DFT results

Within r²SCAN+rVV10, an In (110) (I4/mmm)/ZrO₂ (11-1) (P2₁/c) stack is found to have a shortest interatomic distance across the interface of 2.32 angstrom and an interface dipole (ID) of 0.263 eV.

a V₂GaC (0001) (P6₃/mmc)/Si₃N₄ (0001) (P6₃/m) stack, lattice match 2 was studied in r²SCAN+rVV10, where its shortest interatomic distance across the interface equals 2.08 angstrom and its interface dipole (ID) equals 0.308 eV.